Simulation summary

DFT (PBE) gives beta-Zr in Im3̄m (at 0.5 GPa) a density of states within about 0.2 eV of the Fermi level of 1.806 states/eV per atom and a mean Fermi velocity of 4.032 10⁵ m/s.

optB86b-vdW predicts that ordered Hf₀.₂₅Ti₀.₇₅N in R3̄m (uniaxial [0001] strain of -1%) has a density of states within about 0.2 eV of the Fermi level of 0.392 states/eV per atom.

DFT-LDA gives CdB₄Ge in Pmmm a density of states within about 0.2 eV of the Fermi level of 0.235 states/eV per atom.

DFT-LDA predicts that PtNi₃Si₄ in Pm (biaxially strained by +1% in the (001) plane) has a density of states within about 0.2 eV of the Fermi level of 0.277 states/eV per atom.

LAK gives V2Se5 in I4/mmm a density of states within about 0.2 eV of the Fermi level of 0.679 states/eV per atom.

PW91 gives Ag₄PdCoSn₂ in Pm a density of states within about 0.2 eV of the Fermi level of 0.568 states/eV per atom, a spin polarisation near the Fermi level of -30.77 % and a largest spin moment on one atom of 1.134 μB.

DFT (PBE) gives ZrRuSi in P6̄2m (biaxially strained by -2% in the (0001) plane) a density of states within about 0.2 eV of the Fermi level of 0.454 states/eV per atom, an energy relative to the unstrained cell of 12.40 meV/atom and a mean in-plane stress, positive in tension of -6.207 GPa.

r2SCAN meta-GGA predicts that PdSn₄ in Ccce (uniaxial [001] strain of -0.5%) has a density of states within about 0.2 eV of the Fermi level of 0.333 states/eV per atom, an energy relative to the unstrained cell of 0.184 meV/atom and a uniaxial stress, positive in tension of -0.384 GPa.

r2SCAN meta-GGA gives La₂TiRuO₆ in P4/mmm (at 6 GPa) a density of states within about 0.2 eV of the Fermi level of 0.254 states/eV per atom.

DFT-LDA gives Ga₃AsSb₂ in P3m1 (biaxially strained by +2% in the (0001) plane) a density of states within about 0.2 eV of the Fermi level of 0.041 states/eV per atom, an energy relative to the unstrained cell of 7.919 meV/atom and a mean in-plane stress, positive in tension of 2.466 GPa.

DFT (PBEsol) predicts that rock-salt SnAs in Fm-3m (+3.6% shear strain between [110] and [001]) has a density of states within about 0.2 eV of the Fermi level of 0.334 states/eV per atom and a mean Fermi velocity of 14.23 10⁵ m/s.

DFT (PBEsol) predicts that CoPd in P6̄m2 has a density of states within about 0.2 eV of the Fermi level of 1.003 states/eV per atom, a mean Fermi velocity of 3.400 10⁵ m/s and a spin polarisation near the Fermi level of -72.90 %.

revTPSS predicts that Ga₂NP in P3m1 (biaxially strained by -2% in the (0001) plane) has a density of states within about 0.2 eV of the Fermi level of 0.092 states/eV per atom.

DFT (PBEsol) predicts that ThSb2 in P4/nmm (+0.75% biaxial strain in the (110) plane) has a density of states within about 0.2 eV of the Fermi level of 0.394 states/eV per atom, an energy relative to the unstrained cell of 1.661 meV/atom and a mean in-plane stress, positive in tension of 1.248 GPa.

DFT (PBEsol) gives HfCo2Si2 in I4/mmm a density of states within about 0.2 eV of the Fermi level of 0.541 states/eV per atom.

r2SCAN meta-GGA predicts that HfMoCN in P3m1 has a density of states within about 0.2 eV of the Fermi level of 0.358 states/eV per atom and a mean Fermi velocity of 3.851 10⁵ m/s.

DFT (PBE) predicts that ZrWTe₈ in P422 has a density of states within about 0.2 eV of the Fermi level of 0.281 states/eV per atom.

AM05 predicts that Ni in Fm3̄m has a density of states within about 0.2 eV of the Fermi level of 1.629 states/eV per atom, a mean Fermi velocity of 2.939 10⁵ m/s, a spin polarisation near the Fermi level of -79.27 % and a largest spin moment on one atom of 0.662 μB. In experiments on Ni (Fm-3m), the ordered moment is 0.6 μB (fcc, for Ni, 0 K, neutron diffraction).

BLYP predicts that ordered NbAs₀.₂₅P₀.₇₅ in C2 (uniaxial [010] strain of +1%) (remark: doubtful) has a density of states within about 0.2 eV of the Fermi level of 0.157 states/eV per atom.

DFT (PBE) predicts that Ti2VSe3Te3 in P3m1 (on the lattice of Hf2VSe3Te3) has a density of states within about 0.2 eV of the Fermi level of 0.505 states/eV per atom, a spin polarisation near the Fermi level of 42.61 % and a largest spin moment on one atom of 1.779 μB.

AM05 gives MoB₂ in P6₃/mmc (under biaxial strain of +4.5% in the (112̄0) plane, other dimensions fixed) a density of states within about 0.2 eV of the Fermi level of 0.223 states/eV per atom.

r2SCAN meta-GGA gives InAu₂Sb₃ in P3m1 (at 1.5 GPa) a density of states within about 0.2 eV of the Fermi level of 0.469 states/eV per atom.

DFT-LDA gives AlNbAs₂Cl₂ in P2/m (at 2 GPa) (remark: doubtful) a density of states within about 0.2 eV of the Fermi level of 0.473 states/eV per atom.

PBE+D3(BJ) predicts that Al₂B₂N₃Sb in Pmm2 has a density of states within about 0.2 eV of the Fermi level of 0.120 states/eV per atom.

DFT (PBE) gives hcp K in P6₃/mmc a density of states within about 0.2 eV of the Fermi level of 0.757 states/eV per atom, a mean Fermi velocity of 7.877 10⁵ m/s and an energy relative to the bcc structure of -7.29 meV/atom.

r2SCAN+SOC predicts that θ-TaN in P-6m2 (+2.4% uniaxial strain along [1-100]) has a density of states within about 0.2 eV of the Fermi level of 0.016 states/eV per atom.

BLYP gives ZrTiGe2Si2 in C2 a density of states within about 0.2 eV of the Fermi level of 0.367 states/eV per atom.

DFT (PBE) predicts that InN in P-6m2 has a density of states within about 0.2 eV of the Fermi level of 0.181 states/eV per atom, a mean Fermi velocity of 4.003 10⁵ m/s and an energy relative to the wurtzite structure of 573.3 meV/atom.

DFT-LDA predicts that a sheet of TiSeTe (+2% uniaxial strain along a shortest lattice vector, other dimensions held) has a density of states within about 0.2 eV of the Fermi level of 0.440 states/eV per atom, an energy relative to the unstrained cell of 2.430 meV/atom and a uniaxial stress, positive in tension of 1.076 N/m.

DFT (PBEsol) predicts that Pt4SiGe3 in Pm (+3% biaxial strain in the (100) plane, other dimensions held) has a density of states within about 0.2 eV of the Fermi level of 0.301 states/eV per atom, an energy relative to the unstrained cell of 29.39 meV/atom and a mean in-plane stress, positive in tension of 9.187 GPa.

DFT (PBE) gives Cu₂AsCl in P3m1 (under biaxial strain of +2% in the (0001) plane, other dimensions fixed) a density of states within about 0.2 eV of the Fermi level of 0.417 states/eV per atom and a mean Fermi velocity of 4.461 10⁵ m/s.

DFT (PBE) gives ordered PdGe₀.₅Si₀.₅ in P2₁/m a density of states within about 0.2 eV of the Fermi level of 0.306 states/eV per atom.